Simulation summary

The band of the symmetric C-H stretch of CH2 bonded to C and N (the higher in wavenumber of 2 such; one mode per cell) at the reacting site after the step Hf(NEtMe)4 → Hf(NEtMe)3* + NEtMe* on bare Si(100), with buckled dimers (p(2×2)) (1.2 nm² cell) was studied in PBEsol (remark: the product may have lower forms), where its harm. freq. equals 2862 cm^-1.
Within rev-vdW-DF2, the band of the Si-O stretch of O bonded to Hf and Si (mixed with the Hf-O stretch of O bonded to Hf and Si; one mode per cell) at the reacting site before the step Hf-O-H* + ZrCl4 → Hf-O-ZrCl3* + HCl (earlier: HfCl4 binds at O-H and loses Cl as HCl, then H2O replaces the grafted group's Cl with OH, releasing HCl (three times)) on α-cristobalite SiO₂(101) with a single-silanol density of 4.9 nm⁻² (1.6 nm² per periodic cell) (remark: such values missed their lab check in r2SCAN+rVV10) is found to have a harm. freq. of 1021 cm^-1.